Calculated properties

* HfO₈Sn₃ (Pmmm), neutral vacancy on the O sublattice (site 1 of 4), 24-atom cell, from the pure elements: PBEsol ΔE_f 4.2 eV
* AsSbSe₂Te (R3m), 2D slab, 1 layer: PBE+D3 (remark: doubtful) electron affinity 4.6 eV
* AlBaGe (P-6m2), neutral H interstitial, 24-atom cell, from the pure elements: r2SCAN ΔE_f -0.8 eV
* LiMgAs (F-43m), (110) surface, 11.0 Å film: WC electron affinity 3.2 eV
* Ti2GeO6 (C222): revPBE mean atomic volume 20 A^3/atom
* ZrSeTe, sheet, under -2% of biaxial strain in its plane: LDA average DOS within approximately ±0.4 eV of the Fermi level 0.283 states/eV per atom
* BeO₆Zn₅ (P31m): PBE (remark: doubtful) ⟨ε_∞⟩ 4.490, n_∞ (orientational average) 2.119
* Pt₃SSe₃Te₂ (P3m1), neutral Se antisite on the Te site (site 2 of 2), 36-atom cell: PBE+D3(BJ) mean outward displacement of first-shell atoms from the defect site -0.041 Å, max. displacement of host atoms 0.094 Å
* InO₄V (Cmcm), Sn substitutional on In, 25% Sn: PBE unit-cell edge length a 5.840 Å, b 8.674 Å, unit-cell parameter c 6.766 Å, average distance from the impurity site to the 6 nearest atoms 2.189 Å, ΔV/V (per-atom volumes) 0.657 %
* Y4Sc2AlInN8 (P1): rev-vdW-DF2 (remark: doubtful: it includes the strain energy of another functional's geometry) formation energy referenced to the Cm phases of Y₂ScInN₄ and Y₂ScAlN₄ 3.278 meV per atom
* monoclinic O₂Zr (P2₁/c), (010) surface, 5.2 Å film: PBE electron affinity 1.7 eV [experiment: O2Zr (phase not stated): electron affinity = 2.07 eV]
* CsI₃ (Pnma), (001) surface, 10.1 Å film: PBE+D3(BJ) electron affinity 4.1 eV
* TiTaSi4 (Amm2), (010) surface, 3.5 Å film: r2SCAN electron work function 4.7 eV
* CdN₂Zr (R-3m): PBEsol bulk modulus B 190 GPa
* CdGeI₄ (Pm): PBE+D3 effective mass of electrons 0.63 mₑ
* ordered W₀.₅Mo₀.₅O₃ (P4/n): r2SCAN calculated largest spacing between adjacent energy levels near the Fermi level 1.090 eV, calculated energy separation between the highest filled and lowest empty states 1.090 eV
* CHfN₂Ti₂ (P3m1), Zr substitutional on Hf, 1 in 4: vdW-DF2 (remark: doubtful: it includes the strain energy of another functional's geometry) substitution energy 0.1 eV
* InLiTe₂ (P3m1): PET-MAD-S 1.6 (machine-learned potential) mean atomic volume 33 A^3/atom
* sellaite (F₂Mg), (110) surface, 13.1 Å film: PBEsol electron affinity 3.0 eV
* CaN2 (I4/mmm), (100) surface, 7.1 Å film: PBEsol surface energy γ 0.6 J/m^2
* rutile O₂Sn (P4₂/mnm), N substitutional on O, 1 in 16: PBE+D3 (remark: doubtful: it includes the strain energy of another functional's geometry) substitution energy 4.1 eV
* ordered PbS₀.₈Te₀.₂ (C2/m): PBE unit-cell edge length a 7.489 Å, b 4.324 Å, unit-cell parameter c 17.84 Å
* Co, (110) surface slab, about 9 Å thick, with Ir for the outermost Co: PBEsol magnetic moment per atom 1.2 Bohr magnetons per atom
* CdNiSe₂ (R3m), (11-20) surface, 4.1 Å film: PBE magnetic moment per atom 0.2 Bohr magnetons per atom